First-principles data

With HSE06+SOC, we obtain for electrons in InGa3O6 (space group Cm) a Seebeck coefficient at 300 K (doping 1e+18 per cm³) of -324 μV/K, a Seebeck coefficient at 300 K (doping 1e+19 per cm³) of -144 μV/K and a Seebeck coefficient at 300 K (doping 1e+20 per cm³) of -38 μV/K.